Calculations on the Cl_O-Ga_Al associate in alpha-alumina (q = -1) with r²SCAN (remark: such values missed their lab check) yield an O 1s core-electron binding energy shift ΔCEBE referenced to defect-free bulk (initial-state model, mean of 2 atoms at a distance of 3.9 Å from the defect centre) of -0.27 eV, a defect-induced change in the 1s binding energy of one oxygen atom 4.1 Å from the center of the defect (initial-state model, relative to the perfect crystal) of -0.14 eV, a defect-induced change in the 1s binding energy of one oxygen atom 4.3 Å from the center of the defect (initial-state model, relative to the perfect crystal) of -0.81 eV and a defect-induced change in the 1s binding energy of one oxygen atom 5.0 Å from the center of the defect (initial-state model, relative to the perfect crystal) of -0.82 eV.
Calculations on Al on Hf's site next to La on Hf's site in HfZrO4 (space group Pc) (polar orthorhombic phase, Hf and Zr in alternate (001) planes, charge -2) with r²SCAN (remark: such values missed their lab check) yield an O 1s BE shift vs. defect-free bulk in the initial-state approximation (single atom 2.9 Å from the defect centre, higher-valued of 2 environments at this distance) of -0.31 eV, a defect-induced change in the 1s binding energy of one oxygen atom 3.4 Å from the center of the defect (initial-state model, relative to the perfect crystal) of -0.48 eV, an initial-state O 1s core-level binding-energy shift relative to the perfect crystal (single atom 3.5 Å from the defect center, lower value of the 2 inequivalent sites at that distance) of -1.01 eV, an O 1s BE shift vs. defect-free bulk in the initial-state approximation (single atom 3.5 Å from the defect centre, higher-valued of 2 environments at this distance) of -0.26 eV, a defect-induced change in the 1s binding energy of one oxygen atom 3.8 Å from the center of the defect (initial-state model, relative to the perfect crystal) of -0.15 eV and an initial-state O 1s core-level binding-energy shift relative to the perfect crystal (single atom 4.0 Å from the defect center, lower value of the 2 inequivalent sites at that distance) of -0.54 eV.
With r²SCAN, we obtain for S on O's site next to Sn on Hf's site in monoclinic HfO2 (space group P21/c) (charge -2, on the O site with 3 Hf at 2.04 to 2.14 Å) (remark: such values missed their lab check) a defect-induced change in the 1s binding energy of one oxygen atom 2.3 Å from the center of the defect (initial-state model, relative to the perfect crystal) of -0.44 eV, a defect-induced change in the 1s binding energy of one oxygen atom 2.4 Å from the center of the defect (initial-state model, relative to the perfect crystal) of -0.77 eV, a defect-induced change in the 1s binding energy of one oxygen atom 2.5 Å from the center of the defect (initial-state model, relative to the perfect crystal) of -0.91 eV, a defect-induced change in the 1s binding energy of one oxygen atom 2.7 Å from the center of the defect (initial-state model, relative to the perfect crystal) of -0.62 eV, a defect-induced change in the 1s binding energy of one oxygen atom 3.0 Å from the center of the defect (initial-state model, relative to the perfect crystal) of -0.49 eV and an initial-state O 1s core-level binding-energy shift relative to the perfect crystal (single atom 3.5 Å from the defect center, lower value of the 2 inequivalent sites at that distance) of -0.67 eV.